Relaxed structures from a DFT study of these cases:
- an O vacancy with added H near the interface of amorphous HfO2 on amorphous SiO2
- an O vacancy near the interface of amorphous HfO2 on amorphous SiO2

They can include metastable forms and reference structures, such as a clean host or a free molecule. Learned potentials proposed many of the starting structures, and made any amorphous part.

A periodic cell (HHf40O149Si35, charge +3), relaxed in r2SCAN:
225
Lattice="11 0 0 0 11 0 0 0 24.3671" pbc="T T T"
O 7.054 3.735 0.084
Hf 8.091 7.381 0.122
Si 8.017 2.419 0.19
Hf 3.335 10.78 0.192
O 1.257 3.297 0.533
O 0.846 8.723 0.503
O 7.053 1.287 0.919
Hf 4.401 7.634 0.882
O 9.343 2.854 1.066
Hf 10.674 4.636 1.133
O 6.317 8.025 1.237
O 1.67 0.28 1.261
Hf 10.852 10.375 1.291
O 9.103 8.759 1.353
Hf 7.313 10.101 1.446
O 8.787 5.873 1.464
O 4.035 0.898 1.825
O 9.085 0.184 1.934
O 3.409 9.259 1.876
Hf 2.296 2.142 2.016
O 0.718 5.92 2.263
O 4.239 3.383 2.472
O 3.519 6.722 2.464
Hf 5.719 1.964 2.636
O 0.254 1.546 2.895
O 7.434 3.033 2.947
O 0.254 9.149 2.944
O 5.871 10.787 2.881
Hf 9.3 1.914 3.051
Hf 7.953 4.99 3.139
Hf 1.698 7.674 3.143
O 9.88 4.168 3.212
Hf 9.403 8.282 3.349
O 7.625 9.165 3.265
O 1.659 3.558 3.373
Hf 3.757 10.487 3.443
Hf 4.044 5.08 3.625
O 6.028 5.5 3.596
O 2.625 1.064 3.886
O 8.216 0.615 4.311
Hf 0.453 5.043 4.292
O 8.4 6.672 4.304
O 10.989 7.136 4.38
O 2.728 8.81 4.477
O 5.438 1.669 4.585
O 2.261 6.013 4.597
Hf 6.712 10.116 4.778
Hf 1.163 2.026 4.895
O 10.035 2.334 5.13
O 4.715 10.169 5.161
O 3.924 3.876 5.302
O 6.195 8.174 5.343
O 9.362 9.105 5.254
O 7.678 4.423 5.4
O 0.321 0.187 5.497
O 4.542 6.28 5.537
Hf 6.61 6.229 5.616
O 1.303 3.888 5.81
Hf 9.258 0.361 5.992
O 10.229 5.318 5.989
Hf 4.162 8.345 5.998
Hf 4.492 2.164 6.247
Hf 9.871 7.325 6.162
O 2.466 1.595 6.548
Hf 9.125 3.635 6.474
Hf 2.798 5.126 6.544
O 7.373 10.633 6.637
Hf 0.924 10.061 6.965
O 8.454 1.834 7.133
O 8.115 6.8 7.068
O 0.499 8.032 7.159
O 2.825 9.591 7.32
O 4.923 0.532 7.47
O 5.963 2.835 7.526
O 3.285 6.965 7.481
O 9.939 10.261 7.636
O 5.167 8.75 7.742
O 3.449 3.643 7.924
O 0.1 2.99 8.045
O 1.279 5.555 8.041
O 5.892 5.656 7.966
Hf 6.832 0.949 8.115
Hf 1.896 2.169 8.424
O 8.918 4.277 8.386
O 1.029 0.319 8.524
Hf 1.741 7.444 8.793
Hf 4.07 10.289 8.841
Hf 7.844 5.956 8.916
Hf 4.917 7.238 8.991
Hf 5.189 3.918 9.166
Hf 10.886 4.602 9.213
O 3.363 1.181 9.495
O 9.739 6.412 9.53
O 6.16 10.38 9.463
O 8.468 0.958 9.602
Hf 10.256 10.698 9.584
O 3.375 8.427 9.675
O 0.496 8.872 9.739
O 6.826 7.5 9.788
O 3.883 5.743 9.898
O 6.017 2.108 9.993
O 6.968 4.5 10.12
O 1.459 3.56 10.277
Hf 8.036 2.731 10.543
O 1.149 6.309 10.523
O 9.136 9.22 10.54
Hf 7.172 9.333 10.736
O 10.983 0.907 10.915
O 9.852 3.628 10.864
O 4.077 3.593 10.965
Hf 10.462 7.648 10.999
O 4.102 10.491 11.223
Hf 4.261 1.635 11.316
Hf 2.67 5.042 11.336
O 5.341 8.267 11.662
Hf 0.332 2.565 11.799
O 8.776 6.919 12.169
H 5.511 7.495 12.226
O 2.435 1.84 12.29
Si 4.289 9.385 12.334
O 7.258 10.544 12.259
O 7.973 2.107 12.375
O 0.377 7.865 12.739
O 5.496 1.481 12.83
Si 7.008 0.955 13.024
O 0.919 4.343 12.951
O 3.475 5.88 12.974
O 2.995 8.687 13.036
O 0.323 1.759 13.647
O 5.102 9.903 13.644
Si 8.818 6.577 13.702
Si 1.88 1.432 13.779
O 9.52 4.907 14.133
O 2.198 10.893 14.103
O 5.222 7.389 14.337
Si 0.257 7.612 14.311
Si 0.263 4.688 14.389
Si 4.239 6.027 14.371
Si 2.444 9.376 14.392
O 7.52 6.081 14.54
O 7.365 0.778 14.592
O 5.037 4.639 14.632
O 9.651 7.62 14.621
O 2.725 2.29 14.835
O 0.763 6.16 14.791
Si 5.337 8.903 14.892
O 1.184 8.691 15.086
Si 8.231 4.863 15.371
O 3.726 9.267 15.602
O 6.699 9.383 15.588
O 0.343 3.736 15.669
O 3.414 6.318 15.749
O 7.138 3.767 15.803
Si 7.489 10.845 15.875
Si 5.507 3.925 16.016
Si 3.252 2.055 16.338
O 4.806 2.502 16.328
O 9.029 10.811 16.372
O 9.153 5.258 16.593
O 3.002 0.504 16.752
O 0.135 1.38 16.848
Si 0.667 2.915 17.043
O 6.678 0.429 17.139
Si 3.365 10.012 17.15
O 5.039 4.894 17.242
Si 4.152 6.26 17.207
O 2.277 2.936 17.277
O 5.233 7.486 17.333
Si 9.86 0.618 17.527
O 2.326 9.059 17.878
O 4.687 9.986 17.966
Si 8.826 5.709 18.122
O 7.501 6.58 18.053
O 9.019 1.804 18.289
Si 6.146 10.498 18.336
O 10.968 3.525 18.366
O 3.067 6.519 18.364
Si 6.389 7.615 18.508
O 6.991 9.123 18.511
O 10.054 6.601 18.597
O 10.281 10.558 18.664
O 8.555 4.359 18.949
Si 9.571 3.109 19.103
Si 2.538 7.91 19.05
O 5.974 0.334 19.663
O 1.124 7.681 19.694
O 5.823 7.187 19.954
Si 10.608 7.267 19.952
O 3.571 8.432 20.186
Si 9.854 10.217 20.198
O 9.799 8.612 20.347
O 8.4 10.809 20.563
O 9.714 2.867 20.703
Si 7.029 0.609 20.836
O 7.229 2.195 20.859
O 10.505 6.155 21.119
Si 4.699 7.624 21.051
O 10.952 10.915 21.156
Si 8.414 2.921 21.682
O 3.962 6.336 21.679
O 7.904 4.401 22.058
O 5.441 8.591 22.14
O 6.325 0.107 22.185
Si 0.484 0.368 22.604
O 1.045 1.904 22.558
O 5.255 4.279 22.626
O 1.097 7.52 22.566
O 2.648 4.15 22.747
Si 10.731 6.59 22.668
Si 3.923 5.187 22.846
O 1.782 10.312 22.925
Si 6.152 9.756 23.022
O 8.588 2.08 23.066
Si 6.726 4.684 23.152
O 9.496 7.468 23.153
Si 2.022 2.839 23.471
Si 1.653 8.692 23.496
O 6.786 6.221 23.555
O 10.859 5.347 23.696
O 10.486 0.064 23.805
O 3.245 8.639 23.812
O 7.54 9.348 23.752
O 3.137 1.82 24.082
O 3.978 5.961 24.259
O 5.292 10.187 24.351

A periodic cell (HHf40O149Si35, charge +3), relaxed in r2SCAN:
225
Lattice="11 0 0 0 11 0 0 0 24.3671" pbc="T T T"
O 5.277 10.189 -0.002
O 7.046 3.732 0.082
Hf 8.088 7.385 0.106
Si 8.006 2.414 0.194
Hf 3.317 10.785 0.212
O 1.246 3.301 0.539
O 0.82 8.72 0.478
O 7.044 1.285 0.933
Hf 4.392 7.641 0.889
O 9.335 2.854 1.066
Hf 10.667 4.653 1.132
O 6.312 8.023 1.242
O 1.638 0.287 1.266
Hf 10.832 10.358 1.259
O 8.778 5.86 1.433
O 9.089 8.759 1.361
Hf 7.299 10.101 1.459
O 4.013 0.898 1.843
O 9.087 0.185 1.944
O 3.38 9.26 1.899
Hf 2.277 2.148 2.026
O 0.705 5.938 2.268
O 4.235 3.387 2.471
O 3.506 6.725 2.462
Hf 5.707 1.965 2.641
O 0.256 1.604 2.916
O 7.422 3.042 2.942
O 0.258 9.163 2.937
O 5.855 10.795 2.891
Hf 9.298 1.928 3.05
Hf 7.938 4.997 3.111
O 9.867 4.187 3.212
Hf 1.709 7.694 3.158
O 7.616 9.188 3.287
O 1.683 3.593 3.381
Hf 9.404 8.316 3.362
Hf 3.739 10.49 3.47
Hf 4.021 5.078 3.62
O 6.008 5.527 3.575
O 2.61 1.074 3.902
O 8.211 0.637 4.322
Hf 0.447 5.066 4.29
O 8.383 6.694 4.271
O 10.978 7.157 4.391
O 2.729 8.812 4.506
O 5.438 1.686 4.596
O 2.256 6.036 4.598
Hf 6.701 10.154 4.796
Hf 1.155 2.062 4.905
O 10.017 2.364 5.141
O 4.708 10.186 5.18
O 3.921 3.913 5.31
O 9.364 9.122 5.276
O 7.647 4.443 5.376
O 6.203 8.222 5.402
O 0.302 0.226 5.508
O 4.547 6.31 5.571
Hf 6.605 6.272 5.56
O 1.299 3.919 5.817
Hf 9.238 0.405 6.014
O 10.216 5.33 5.98
Hf 4.169 8.369 6.068
Hf 9.857 7.331 6.165
Hf 4.489 2.203 6.252
Hf 9.087 3.668 6.46
O 2.463 1.636 6.551
Hf 2.796 5.174 6.558
O 7.363 10.666 6.662
Hf 0.914 10.075 6.945
O 8.095 6.765 7.033
O 8.424 1.873 7.143
O 0.477 8.057 7.169
O 2.829 9.673 7.252
O 4.913 0.568 7.467
O 5.943 2.894 7.539
O 3.223 7.014 7.495
O 9.937 10.305 7.655
O 3.433 3.697 7.936
O 5.117 8.771 7.855
O 1.25 5.545 8.047
Hf 6.803 1.001 8.134
O 0.073 2.972 8.056
O 5.825 5.754 8.133
Hf 1.897 2.222 8.417
O 8.901 4.285 8.384
O 1.073 0.3 8.552
Hf 1.684 7.424 8.796
Hf 3.976 10.355 8.833
Hf 7.817 5.973 8.907
Hf 5.17 3.984 9.19
Hf 10.855 4.594 9.213
Hf 4.916 7.356 9.231
O 3.382 1.284 9.47
O 9.728 6.419 9.522
O 6.061 10.496 9.522
O 8.468 0.954 9.617
Hf 10.302 10.728 9.585
O 7.027 7.653 9.709
O 3.214 8.502 9.657
O 0.343 8.843 9.757
O 3.809 5.811 9.939
O 6.03 2.16 9.995
O 6.977 4.537 10.15
O 1.446 3.565 10.278
Hf 8.031 2.761 10.541
O 1.106 6.288 10.552
Hf 6.977 9.379 10.771
O 10.982 0.919 10.936
O 9.852 3.648 10.87
O 4.088 3.627 10.979
O 9.177 9.37 10.953
Hf 10.482 7.545 11.064
O 3.919 10.557 11.202
Hf 4.257 1.649 11.315
O 5.253 8.333 11.282
Hf 2.661 5.035 11.377
Hf 0.33 2.593 11.815
H 9.077 9.885 11.786
Si 4.234 9.293 12.13
O 8.837 6.835 12.214
O 2.433 1.907 12.283
O 7.419 10.587 12.293
O 7.986 2.172 12.387
O 5.522 1.432 12.795
O 0.408 7.806 12.777
O 2.987 8.619 12.944
Si 7.053 0.994 13.03
O 0.902 4.342 12.982
O 3.436 5.824 13.023
O 5.156 9.766 13.41
O 0.328 1.731 13.64
Si 1.89 1.413 13.753
Si 8.845 6.532 13.755
O 2.233 10.863 13.982
O 9.54 4.872 14.182
O 5.261 7.33 14.332
Si 2.481 9.347 14.293
Si 0.279 4.667 14.44
Si 4.278 5.993 14.371
Si 0.291 7.582 14.356
O 7.373 0.837 14.606
O 5.066 4.593 14.627
O 7.549 6.054 14.6
O 9.68 7.601 14.651
Si 5.377 8.874 14.729
O 2.728 2.248 14.83
O 0.777 6.133 14.862
O 1.241 8.689 15.059
Si 8.246 4.818 15.413
O 3.787 9.268 15.476
O 6.695 9.409 15.477
O 0.375 3.695 15.701
O 7.155 3.715 15.821
O 3.453 6.276 15.756
Si 7.496 10.842 15.846
Si 5.519 3.869 16.011
Si 3.267 1.991 16.324
O 4.821 2.438 16.305
O 9.041 10.789 16.337
O 9.176 5.196 16.633
O 3.002 0.431 16.695
O 0.148 1.334 16.849
O 6.711 0.392 17.138
Si 0.697 2.858 17.066
Si 3.409 9.939 17.058
O 5.051 4.824 17.246
Si 4.172 6.196 17.218
O 2.308 2.86 17.29
O 5.244 7.417 17.387
Si 9.861 0.583 17.512
O 2.39 8.958 17.783
O 4.716 9.948 17.896
O 7.521 6.524 18.091
Si 8.855 5.668 18.155
O 9.032 1.774 18.282
Si 6.164 10.445 18.314
O 0.006 3.461 18.398
O 3.073 6.436 18.371
Si 6.409 7.564 18.535
O 7.011 9.073 18.493
O 10.082 6.58 18.599
O 10.262 10.518 18.652
O 8.6 4.324 18.993
Si 2.571 7.859 19.007
Si 9.598 3.059 19.12
O 5.977 0.268 19.649
O 1.149 7.691 19.662
Si 10.642 7.258 19.944
O 5.873 7.168 20.004
O 3.606 8.402 20.136
Si 9.857 10.197 20.195
O 9.825 8.592 20.356
O 8.399 10.773 20.576
O 9.718 2.801 20.721
Si 7.021 0.571 20.826
O 7.223 2.158 20.842
O 10.537 6.146 21.114
Si 4.708 7.612 21.051
O 10.959 10.915 21.136
Si 8.402 2.881 21.678
O 3.95 6.336 21.681
O 7.9 4.367 22.046
O 6.306 0.095 22.18
O 5.413 8.587 22.158
O 1.106 7.53 22.547
Si 0.481 0.373 22.587
O 1.044 1.908 22.557
O 5.253 4.28 22.621
Si 10.743 6.595 22.661
O 2.647 4.153 22.762
Si 3.924 5.189 22.849
O 1.78 10.32 22.921
Si 6.132 9.754 23.031
O 8.561 2.053 23.073
Si 6.729 4.675 23.14
O 9.503 7.467 23.148
Si 2.015 2.842 23.48
O 6.803 6.215 23.532
Si 1.648 8.7 23.484
O 10.877 5.358 23.696
O 10.474 0.065 23.781
O 3.233 8.649 23.829
O 7.524 9.35 23.757
O 3.125 1.822 24.098
O 3.992 5.969 24.26

A periodic cell (HHf40O149Si35, charge +3), relaxed in r2SCAN:
225
Lattice="11 0 0 0 11 0 0 0 24.3671" pbc="T T T"
O 7.057 3.684 0.085
Hf 8.093 7.356 0.103
Si 8.04 2.38 0.19
Hf 3.305 10.75 0.237
O 0.823 8.656 0.446
O 1.253 3.295 0.553
O 7.084 1.236 0.923
Hf 4.397 7.612 0.906
O 9.363 2.83 1.066
Hf 10.671 4.659 1.131
Hf 10.835 10.27 1.215
O 1.608 0.258 1.287
O 6.319 8.005 1.261
O 8.781 5.797 1.388
O 9.098 8.717 1.377
Hf 7.33 10.071 1.471
O 4.012 0.847 1.855
O 3.368 9.222 1.929
O 9.15 0.164 1.959
Hf 2.296 2.137 2.033
O 0.683 5.951 2.297
O 4.264 3.324 2.401
O 3.499 6.684 2.466
Hf 5.737 1.919 2.612
O 7.454 2.98 2.933
O 0.281 9.122 2.935
O 5.874 10.771 2.892
O 0.329 1.71 2.972
Hf 9.344 1.915 3.062
Hf 7.92 4.948 3.071
O 9.88 4.18 3.218
Hf 1.745 7.679 3.197
O 7.655 9.196 3.31
O 1.858 3.68 3.373
Hf 9.428 8.292 3.399
O 5.963 5.45 3.543
Hf 3.747 10.47 3.497
Hf 3.925 4.965 3.563
O 2.641 1.071 3.921
O 8.344 6.667 4.175
O 8.263 0.618 4.335
Hf 0.449 5.068 4.308
O 10.979 7.146 4.457
O 2.763 8.803 4.546
O 5.466 1.686 4.579
O 2.261 6.048 4.617
Hf 6.726 10.163 4.807
Hf 1.192 2.055 4.944
O 10.06 2.346 5.154
O 4.728 10.206 5.207
O 3.981 3.95 5.33
O 7.654 4.427 5.35
O 9.388 9.084 5.319
Hf 6.597 6.276 5.447
O 6.209 8.242 5.406
O 0.385 0.208 5.602
O 4.554 6.356 5.657
O 1.343 3.925 5.804
Hf 9.307 0.366 6.02
O 10.217 5.318 6.004
Hf 4.191 8.392 6.122
Hf 4.532 2.22 6.232
Hf 9.897 7.322 6.252
Hf 9.089 3.652 6.462
O 2.533 1.665 6.569
Hf 2.825 5.224 6.582
O 7.41 10.634 6.67
O 8.04 6.716 6.983
O 8.472 1.837 7.115
Hf 0.944 10.059 7.088
O 0.511 8.03 7.245
O 2.882 9.715 7.332
O 4.994 0.58 7.445
O 6.005 2.858 7.545
O 3.224 7.07 7.595
O 9.956 10.312 7.706
O 3.455 3.756 7.934
O 0.069 3.003 8.002
O 1.238 5.536 8.04
O 5.106 8.769 7.95
Hf 6.906 0.959 8.139
O 5.709 5.696 8.244
Hf 1.874 2.245 8.42
O 8.858 4.23 8.398
O 1.098 0.346 8.633
Hf 4.086 10.477 8.805
Hf 7.761 5.953 8.866
Hf 1.688 7.309 8.954
Hf 5.189 3.871 9.151
Hf 10.816 4.599 9.213
Hf 4.913 7.31 9.259
O 3.482 1.425 9.428
O 9.671 6.437 9.401
O 6.169 10.479 9.517
O 8.499 1.036 9.607
O 6.948 7.546 9.742
Hf 10.212 10.672 9.672
O 0.422 8.817 9.79
O 3.164 8.65 9.935
O 3.429 6.093 10.009
O 6.035 2.134 10.056
O 6.96 4.512 10.145
O 1.418 3.517 10.25
Hf 8.04 2.805 10.545
O 0.89 6.167 10.568
O 9.03 9.229 10.563
Hf 7.024 9.345 10.842
O 4.085 3.727 10.939
O 9.854 3.667 10.886
O 10.927 0.871 11.013
Hf 10.274 7.612 10.986
O 3.948 10.65 11.112
O 5.196 8.296 11.239
Hf 4.273 1.721 11.309
Hf 2.541 5.027 11.418
Si 3.78 9.083 11.444
Hf 0.311 2.563 11.81
O 8.685 6.908 12.227
O 2.444 1.988 12.257
O 7.413 10.627 12.289
O 7.938 2.258 12.413
O 0.314 7.798 12.66
O 2.905 8.66 12.747
O 5.493 1.328 12.863
Si 7.097 1.021 13.031
O 0.881 4.346 12.967
O 3.389 5.842 13.019
H 5.162 10.82 13.348
O 5.099 9.828 13.396
Si 1.929 1.46 13.732
O 0.362 1.731 13.651
Si 8.799 6.614 13.768
O 2.374 10.929 13.891
Si 2.535 9.39 14.141
O 9.52 4.936 14.168
O 5.239 7.385 14.241
Si 0.28 7.64 14.245
Si 4.275 6.031 14.334
Si 0.263 4.723 14.416
O 7.396 0.859 14.613
O 5.074 4.633 14.594
O 9.682 7.67 14.624
O 7.541 6.127 14.665
Si 5.375 8.912 14.689
O 2.753 2.306 14.807
O 0.773 6.199 14.789
O 1.264 8.759 14.884
Si 8.249 4.858 15.41
O 3.771 9.26 15.412
O 6.7 9.421 15.453
O 0.385 3.756 15.683
O 3.468 6.314 15.727
O 7.157 3.743 15.788
Si 7.52 10.844 15.839
Si 5.522 3.895 15.975
Si 3.276 2.012 16.302
O 4.832 2.457 16.277
O 9.063 10.786 16.326
O 2.999 0.443 16.634
O 9.19 5.185 16.636
O 0.147 1.369 16.814
Si 0.698 2.892 17.037
Si 3.397 9.943 16.993
O 6.74 0.391 17.137
O 5.045 4.835 17.216
Si 4.173 6.21 17.191
O 2.31 2.873 17.269
O 5.247 7.423 17.378
Si 9.877 0.599 17.492
O 2.397 8.965 17.751
O 4.717 9.968 17.818
O 7.525 6.522 18.074
Si 8.861 5.67 18.151
O 9.042 1.783 18.266
O 3.067 6.441 18.34
Si 6.156 10.442 18.293
O 0.011 3.478 18.381
Si 6.409 7.556 18.526
O 6.997 9.068 18.49
O 10.084 6.589 18.587
O 10.293 10.538 18.634
O 8.608 4.332 18.999
Si 2.577 7.866 18.979
Si 9.607 3.065 19.108
O 5.966 0.25 19.64
O 1.157 7.701 19.641
Si 10.652 7.263 19.93
O 5.878 7.146 19.994
O 3.619 8.387 20.116
Si 9.874 10.204 20.171
O 9.838 8.601 20.339
O 8.411 10.774 20.541
O 9.724 2.791 20.708
Si 7.023 0.55 20.808
O 7.225 2.138 20.844
Si 4.713 7.592 21.04
O 10.538 6.147 21.097
O 10.977 10.914 21.12
Si 8.412 2.858 21.67
O 3.959 6.315 21.68
O 7.908 4.34 22.054
O 6.33 0.062 22.17
O 5.418 8.563 22.153
O 1.122 7.512 22.511
Si 0.491 0.349 22.579
O 1.05 1.886 22.574
O 5.26 4.254 22.628
Si 10.755 6.581 22.646
O 2.66 4.126 22.771
Si 3.933 5.168 22.85
O 1.791 10.294 22.92
Si 6.132 9.732 23.032
O 8.59 2.031 23.065
Si 6.737 4.638 23.15
O 9.512 7.446 23.148
Si 2.018 2.823 23.497
O 6.806 6.179 23.549
Si 1.667 8.667 23.462
O 10.906 5.351 23.689
O 10.472 0.015 23.756
O 3.242 8.62 23.842
O 7.522 9.322 23.769
O 3.115 1.796 24.132
O 4.002 5.949 24.261
O 5.267 10.172 24.356

A periodic cell (HHf40O149Si35, charge +3), relaxed in r2SCAN:
225
Lattice="11 0 0 0 11 0 0 0 24.3671" pbc="T T T"
O 5.28 10.157 0.001
O 7.057 3.697 0.089
Hf 8.106 7.359 0.1
Si 8.032 2.384 0.193
Hf 3.318 10.755 0.223
O 0.829 8.67 0.445
O 1.266 3.284 0.547
O 7.072 1.244 0.92
Hf 4.407 7.617 0.901
O 9.361 2.828 1.062
Hf 10.683 4.646 1.121
Hf 10.843 10.289 1.225
O 1.626 0.26 1.271
O 6.331 8.001 1.262
O 8.799 5.786 1.362
O 9.104 8.714 1.375
Hf 7.325 10.071 1.469
O 4.013 0.859 1.848
O 9.134 0.161 1.944
O 3.381 9.227 1.905
Hf 2.291 2.13 2.039
O 0.69 5.938 2.289
O 4.248 3.336 2.445
O 3.509 6.688 2.462
Hf 5.727 1.926 2.619
O 7.449 2.982 2.925
O 0.286 9.125 2.929
O 5.871 10.773 2.882
O 0.308 1.64 2.956
Hf 7.938 4.944 3.039
Hf 9.338 1.904 3.057
O 9.88 4.17 3.207
Hf 1.74 7.668 3.179
O 7.662 9.208 3.309
O 1.772 3.624 3.388
Hf 9.431 8.302 3.396
O 5.99 5.463 3.511
Hf 3.745 10.465 3.483
Hf 3.981 5.007 3.603
O 2.641 1.065 3.923
O 8.357 6.663 4.145
O 8.263 0.618 4.334
Hf 0.447 5.056 4.304
O 10.99 7.148 4.45
O 2.773 8.791 4.505
O 5.484 1.671 4.586
O 2.264 6.028 4.608
Hf 6.717 10.176 4.801
Hf 1.185 2.054 4.934
O 10.052 2.351 5.15
O 4.723 10.21 5.191
O 3.954 3.908 5.333
O 7.651 4.429 5.335
O 9.392 9.079 5.321
Hf 6.624 6.289 5.419
O 6.21 8.243 5.367
O 0.359 0.209 5.59
O 4.577 6.316 5.583
O 1.32 3.918 5.82
Hf 9.29 0.376 6.032
O 10.212 5.321 5.994
Hf 4.191 8.38 6.086
Hf 4.522 2.175 6.235
Hf 9.919 7.33 6.245
Hf 9.078 3.656 6.444
O 2.502 1.651 6.571
Hf 2.813 5.196 6.575
O 7.399 10.641 6.668
O 8.053 6.725 6.972
O 8.452 1.849 7.127
Hf 0.952 10.074 7.067
O 0.518 8.052 7.249
O 2.892 9.764 7.221
O 4.977 0.572 7.479
O 5.988 2.866 7.534
O 3.212 7.047 7.506
O 9.94 10.311 7.707
O 5.136 8.767 7.877
O 0.065 2.984 8.046
O 3.442 3.723 7.952
O 1.244 5.531 8.048
Hf 6.874 0.961 8.145
O 5.7 5.71 8.251
Hf 1.881 2.243 8.419
O 8.868 4.262 8.374
O 1.08 0.329 8.651
Hf 7.756 5.949 8.842
Hf 4.026 10.383 8.834
Hf 1.724 7.352 8.95
Hf 5.186 3.889 9.141
Hf 10.824 4.618 9.21
Hf 4.842 7.358 9.24
O 3.421 1.335 9.462
O 9.638 6.445 9.459
O 6.177 10.444 9.546
O 8.477 1.029 9.629
O 3.195 8.625 9.636
O 6.955 7.604 9.68
Hf 10.246 10.674 9.659
O 0.399 8.825 9.806
O 6.023 2.133 10.034
O 3.423 6.068 9.973
O 6.971 4.513 10.139
O 1.415 3.526 10.27
Hf 8.034 2.804 10.551
O 0.896 6.19 10.583
O 9.054 9.283 10.687
Hf 7.045 9.257 10.766
O 4.066 3.719 10.926
O 9.842 3.67 10.882
Hf 10.321 7.607 11.02
O 10.813 0.865 11.086
O 3.997 10.608 11.189
Hf 4.24 1.713 11.297
O 5.217 8.278 11.253
Hf 2.546 5.045 11.409
Hf 0.302 2.576 11.807
Si 4.263 9.304 12.078
O 8.687 6.938 12.249
O 2.414 1.943 12.27
H 8.556 10.762 12.299
O 7.589 10.715 12.377
O 7.959 2.293 12.455
O 0.339 7.829 12.716
O 5.497 1.428 12.81
O 3.009 8.678 12.912
O 0.869 4.348 12.97
O 3.393 5.838 13.032
Si 7.028 1.156 13.119
O 5.277 9.737 13.32
O 0.33 1.77 13.668
Si 1.89 1.459 13.753
Si 8.795 6.607 13.782
O 2.252 10.911 13.965
O 9.509 4.927 14.175
O 5.247 7.345 14.326
Si 0.274 7.622 14.295
Si 2.485 9.391 14.256
Si 0.252 4.705 14.423
Si 4.255 6.01 14.364
O 5.055 4.613 14.619
O 7.33 0.921 14.676
O 7.534 6.118 14.672
O 9.673 7.656 14.653
Si 5.395 8.893 14.692
O 2.75 2.288 14.817
O 0.763 6.175 14.812
O 1.244 8.719 14.996
Si 8.243 4.854 15.424
O 3.81 9.321 15.422
O 6.692 9.455 15.466
O 0.371 3.742 15.692
O 7.151 3.741 15.807
O 3.441 6.294 15.754
Si 7.492 10.875 15.88
Si 5.516 3.893 16.003
Si 3.272 2.016 16.315
O 4.83 2.454 16.3
O 9.051 10.825 16.315
O 9.19 5.184 16.644
O 3.001 0.454 16.678
O 0.153 1.367 16.836
Si 3.423 9.961 17.027
Si 0.697 2.895 17.052
O 6.744 0.403 17.197
O 5.043 4.838 17.24
Si 4.161 6.208 17.213
O 2.309 2.889 17.273
O 5.231 7.428 17.392
Si 9.871 0.611 17.503
O 2.419 8.961 17.746
O 4.728 9.975 17.865
O 7.513 6.519 18.064
Si 8.858 5.68 18.156
O 9.043 1.8 18.274
Si 6.166 10.44 18.345
O 0.013 3.488 18.393
O 3.06 6.437 18.365
Si 6.403 7.552 18.534
O 7.003 9.062 18.51
O 10.073 6.61 18.588
O 10.263 10.534 18.635
O 8.611 4.346 19.012
Si 2.577 7.872 18.989
Si 9.61 3.079 19.121
O 1.148 7.732 19.633
O 5.96 0.24 19.691
Si 10.649 7.276 19.933
O 5.875 7.138 20
O 3.618 8.393 20.123
Si 9.867 10.209 20.183
O 9.829 8.606 20.353
O 8.409 10.784 20.563
O 9.728 2.802 20.718
Si 7.028 0.566 20.843
O 7.228 2.153 20.847
Si 4.714 7.598 21.047
O 10.553 6.149 21.09
O 10.979 10.92 21.116
Si 8.414 2.873 21.679
O 3.959 6.325 21.686
O 7.914 4.355 22.06
O 5.429 8.583 22.141
O 6.34 0.088 22.21
O 1.128 7.513 22.511
Si 0.498 0.352 22.578
O 1.056 1.889 22.566
O 5.265 4.262 22.624
Si 10.768 6.575 22.643
O 2.665 4.128 22.766
Si 3.936 5.172 22.852
O 1.797 10.296 22.91
Si 6.143 9.736 23.038
O 8.584 2.037 23.067
O 9.521 7.435 23.142
Si 6.738 4.652 23.154
Si 2.032 2.82 23.489
O 6.802 6.193 23.547
Si 1.672 8.672 23.461
O 10.924 5.341 23.679
O 10.481 0.021 23.757
O 3.25 8.621 23.828
O 7.535 9.32 23.762
O 3.136 1.792 24.105
O 4.003 5.95 24.263
